Computed values

Calculations on Li-Si co-doped h-BN-like GaN (4.17% Li, 8.33% Si of cation sites), constrained to be planar (stress-free, one quasi-random Ga42Si4Li2N48 cell) with r2SCAN+rVV10 yield a V/N_cation of 21.70 Å3 and a ratio of the c to the a lattice parameter of 1.412. With r2SCAN, we obtain for As on Ge's site next to In on Ge's site in diamond-cubic Ge (Fd-3m) (at the measured lattice, charge 0) an average partial charge from Bader analysis of 3 germanium atoms 3.1 Å away from the defect center of 0.12 e, an average partial charge from Bader analysis of 3 germanium atoms 3.2 Å away from the defect center of -0.13 e, an average partial charge from Bader analysis of 2 germanium atoms 4.2 Å away from the defect center of 0.00 e and an average partial charge from Bader analysis of 6 germanium atoms 5.1 Å away from the defect center of 0.00 e. Calculations on the reaction Mg-O-H* + ZrCl4 → Mg-O-ZrCl3* + HCl (next cycle's ligand exchange; following O-H* + MgCp2 → O-Mg(C5H5)* + CpH and then O-Mg(C5H5)* + H2O → O-Mg(OH)* + CpH; the grafted Mg is bonded to two O and one OH of the surface) on α-cristobalite SiO2(101) at a hydroxyl coverage of 4.9 nm⁻² (one OH per silanol Si) (1.63 nm² cell) with RPBE//r2SCAN+rVV10 (remark: not checked against measurements; includes a rearrangement of the surface; other bonds change too; the reference surface relaxed to a lower form; the starting fragment isn't quite the equation's; the surface rearranged as it relaxed) yield an adsorption energy prior to reaction (negative values indicate binding) of -0.58 eV. Calculations on bulk AlAs (F-43m) in which 1.56% of the aluminum sites are occupied by tin (impurity density 3.4×10²⁰ cm⁻³) (periodic array of neutral dopants, at the undoped r2SCAN lattice, no spin-orbit coupling) with TASK on r2SCAN geometries (remark: not checked against measurements; dopant states pin the Fermi level, so the carrier count is an estimate) yield a Fermi level relative to the conduction band minimum of 0.086 eV. With r2SCAN+rVV10, we obtain for B2H6 on fluorinated rutile TiO2(110) (5.2 terminal F and 5.2 bridging F per nm²) (coverage 0.87 per nm², intact) (remark: the surface is metastable, as it has a lower form; at best metastable, as a reacted form is lower in r2SCAN+rVV10) a shortest adsorbate-surface H(ads)···F(surf) contact (non-bonded) of 2.47 Å and a largest B-H bond length change upon adsorption of 0.005 Å. Calculations on Si–Si scission by aqueous N(CH3)4⁺/OH⁻ in SiF3-SiH3 (Si cluster model) (3 further explicit waters, etchant at 1 mol/L, its parts already together, associative path) with ωB97M-V/SMD//B3LYP-D4 (remark: this method missed its lab check) yield an electronic energy ΔE of the prereaction complex referenced to the free reactants of -22.3 kJ/mol, an electronic energy of the first intermediate (adduct) relative to the separated reactants of -146.0 kJ/mol, a TS2 electronic energy referenced to the free reactants (Si-Si bond-breaking step) of -63.8 kJ/mol, an electronic energy of IM2 (bond cleaved, new group attached to the centre) with respect to the isolated reactants of -76.1 kJ/mol, a ΔE(TS3) vs. separated reactants (2 H transfers) of -54.7 kJ/mol and an electronic energy of the exit-channel complex relative to the separated-reactant asymptote of -252.4 kJ/mol. With B2GP-PLYP-D3(BJ)//ωB97X-D3(BJ), we obtain for gaseous Mn(CF3)(CO)5 (name: pentacarbonyl(trifluoromethyl)manganese) (remark: not checked against measurements; the double hybrid and the other functionals disagree) a vertical ionization energy of 10.08 eV and an IE_ad of 9.96 eV. With r2SCAN, we obtain for an additional H atom in a-TaC (in one cell, at the highest saddle of the easiest endless path, with nearby atoms C 1.76, Ta 1.83, Ta 1.92 Å away, without zero-point energy) (remark: not checked against measurements; for H in metallic glasses such barriers are mostly above the measured ones; a learned potential made the glass) an activation energy for permeation per atom relative to H2 gas of 1.07 eV and an E_a for diffusion of 1.46 eV. Calculations on Sn hopping between interstitial positions in magnesia (Fm-3m) (path: the lowest for long-range travel, charge +4) with PBEsol (remark: not checked against measurements) yield a ΔP_min, lowest principal value of the transition-state elastic dipole tensor less the orientational average of the ground-state one (P > 0 for expansion) of -13.2 eV, a second-largest eigenvalue of the migration dipole tensor P_sad − ⟨P_gs⟩, ground state averaged over its orientations, positive sign for dilation of 16.1 eV and a largest principal value of the saddle-point elastic dipole tensor relative to the orientationally averaged ground-state dipole tensor (positive for lattice expansion) of 23.7 eV. With r2SCAN, we obtain for a Ga atom (bonded to 4 O; 3.97 Å from the defect) at an O vacancy holding one H (charge +1; as H on metal; the missing O was bonded to 1 In and 2 Ga; nearest metals Ga at 1.9 Å, In at 2.2 Å, Ga at 2.3 Å, Ga at 3.1 Å and Ga at 3.7 Å) in amorphous In-Ga-O with In:Ga = 1:2 (remark: not checked against measurements; a learned potential made the glass; without the cell's charged background, about 0.2 eV higher per unit of positive charge; with the core hole its sign may differ) a Ga 1s binding energy shift without final-state effects, relative to the Ga average in the defect-free film of 0.40 eV and an initial-state Ga 1s core-level binding energy shift relative to the same atom in the defect-free structure of -0.07 eV. Calculations on gaseous Ru(PhEt) (name: (ethylbenzene)ruthenium) with G0W0@ωB97X-D3(BJ)//ωB97X-D3(BJ) (remark: not checked against measurements) yield an electron binding energy of occupied level 19, numbered downward from the highest with degenerate levels taken together of 15.6 eV, an electron binding energy of occupied level 20, numbered downward from the highest with degenerate levels taken together of 17.0 eV, an electron binding energy of occupied level 21, numbered downward from the highest with degenerate levels taken together of 18.9 eV, an electron binding energy of occupied level 22, numbered downward from the highest with degenerate levels taken together of 19.6 eV, an electron binding energy of occupied level 23, numbered downward from the highest with degenerate levels taken together of 20.6 eV and an electron binding energy of occupied level 24, numbered downward from the highest with degenerate levels taken together of 23.2 eV. With HSE06-D3(BJ)//r2SCAN+rVV10, we obtain for the etch step *AsH + HF(g) → F (on 1 In) + *AsH-H (HF splitting its H-F bond; once the site has reacted with 1 HF) on bare (110) surface of In0.5Ga0.5As (1.46 nm² cell) (remark: its k-points omit Γ, so the gap may be too wide; the alloy is an ordered stand-in; the saddle covers only a later part of the step) a computed thin-slab band gap including surface states at the transition state of 2.01 eV.